Calculated properties

Within DFT (r2SCAN), a freestanding 2.98 nm (001) film of titanium silicide (TiSi₂) in Fddd (14-atomic-layer slab with an ordered overlayer of 5.1 N atoms per nm² adsorbed on its upper surface, axes chosen so that a < b < c) (remark: magnetic here, unlike the bulk, perhaps spuriously) is found to have a vertical distance of nitrogen above the slab's uppermost atom of 0.82 Å and a d_min(N_ads–Si) of 1.74 Å.